First-principles data

When the magnesium cadmium zinc oxide Mg2CdZnO4 (space group P4/mmm) is calculated with PBE+D3(BJ), the calculated E_gap is 0.23 eV. When the indium gallium aluminum antimonide InGaAl2Sb4 (space group P-4m2) (-1% uniaxial strain along [110]) is calculated with HSE06@PBE, the calculated E_gap is 0.90 eV. We ran PBE on GaYBN3 (space group P3m1) and found that its calculated E_gap is 1.30 eV. We ran PBEsol on B2 CuZr (+1.6% uniaxial strain along [110], other dimensions held) and found that its calculated E_gap is 0.00 eV.